aminated (001) surface of monoclinic HfO2 with bridging NH2 and OH densities of 3.8 and 3.8 nm⁻², respectively, reaction MoO2Cl2 → MoO2Cl(H)* + Cl* (addition of the surface's O-H to its oxo ligand, with what it took from the surface in brackets, in which further bonds part too), A = 1.06 nm², P = 10 Pa
functional: transition-state theory on rev-vdW-DF2//r2SCAN+rVV10
remark: this method missed its lab check on sticking probabilities; a lower path may exist; the saddle may be that of another motion; the slab has a lower form; with estimated vibrations
log10 of the forward rate constant from the adsorbed state (s⁻¹) at 250 °C: 2.3